First-principles data

formula; symmetry; functional; result
iseite (Mo3Mn2O8); -; r2SCAN+U; computed direct gap Eg^dir 1.98 eV
ZnLa2N2I2; I-4m2; r2SCANh; "computed direct gap Eg^dir 2.06 eV; mass density 5.93 g cm⁻³; energy above the convex hull of competing phases 50 meV atom⁻¹"